According to r²SCAN, GeNb₃S₆ [P6₃22, hexagonal] has a formation energy of -1.12 eV per atom.
At the r²SCAN level, LuCo₅P₃ [Pnma, orthorhombic] shows a net magnetic moment of 0.11 μB per atom.
At the r²SCAN level, YSc₂ [R3̄m, rhombohedral] shows an electrons per atom (filled shells, Y 4d) of 2.3, a band centre from the Fermi level (filled shells, Y 4d) of -1.05 eV, an electrons per atom (filled shells, Sc 3d) of 1.8 and a band centre from the Fermi level (filled shells, Sc 3d) of -0.85 eV.
According to r²SCAN+rVV10, Na₆SrCl₈ [Fm3̄m, cubic] has a computed least direct gap of 5.91 eV.
At the r²SCAN level, Ti₂CuGa [P4/mmm, tetragonal] (remark: metallic, and in good metals electrons carry most of the heat) shows a bulk over shear modulus of 1.98, a longitudinal sound speed of 5.84 km/s, a transverse sound speed of 3.21 km/s, a mean sound speed of 3.58 km/s, a Debye temperature of 433 K and a minimum lattice thermal conductivity of 1.1 W/(m K).
According to r²SCAN+rVV10, KAgSe [P6₃/mmc, hexagonal] has an electron mass (in the ab plane) of 0.079 m_e and an electron mass (along c) of 0.41 m_e.
According to r²SCAN+rVV10, C9H11NO4S [P21] has an electrons per atom (filled shells, N 2p) of 4.0, a band centre from the valence band top (filled shells, N 2p) of -4.33 eV, an electrons per atom (filled shells, S 3p) of 1.6 and a band centre from the valence band top (filled shells, S 3p) of -6.81 eV.
At the r²SCAN shifted to the HSE06 gap level, CeAcBeN₃ [P2₁/m, monoclinic] shows a refractive index at long wavelengths of 2.78, an electronic permittivity of 7.76, a refractive index at 589 nm of 3.32, a birefringence at long wavelengths of 0.155, a birefringence at 589 nm of 0.328 and an onset of direct absorption at 1 per μm of 1.95 eV.
According to r²SCAN+rVV10, Sr₃P [Pnma, orthorhombic] has a states at the Fermi level per eV per atom of its element (Sr 4d) of 0.13 and a states at the Fermi level per eV per atom of its element (P 3p) of 0.031.
According to r²SCAN, Ca₂Ag₂Al [Immm, orthorhombic] has a shear modulus of 24.0 GPa, a Young's modulus of 62.4 GPa, a Poisson ratio of 0.30, a density of 4.48 g/cm³, a hydrostatic bulk modulus of 51.2 GPa and a universal anisotropy index of 0.88.
At the r²SCAN level, Sr2PtGe [P21/m] shows an elastic constant (C46) of -1.2 GPa.
At the r²SCAN level, BaCaGa4O8 [Imm2] shows a nearest neighbours (Ga–O) of 1.84 Å, a nearest neighbours (Ca–O) of 2.38 Å and a nearest neighbours (Ba–O) of 2.75 Å.